Computed values

Ca2Ag5Au4 (space group #69) was studied in r2SCAN meta-GGA, where its 4d orbital population per Ag atom (occupied states) equals 9.9, its occupied Ag 4d band center relative to the Fermi level equals -4.81 eV, its 5d orbital population per Au atom (occupied states) equals 9.8 and its occupied Au 5d band center relative to the Fermi level equals -4.42 eV. Rb2Li14Pb3O14 (space group #71) was studied in r2SCAN meta-GGA, where its 4p orbital population per Rb atom (occupied states) equals 5.9, its rubidium 4p band centre (filled states only, valence band top at zero) equals -9.85 eV, its 6s orbital population per Pb atom (occupied states) equals 1.0, its lead 6s band centre (filled states only, valence band top at zero) equals -6.37 eV, its 6p orbital population per Pb atom (occupied states) equals 1.0 and its lead 6p band centre (filled states only, valence band top at zero) equals -2.79 eV.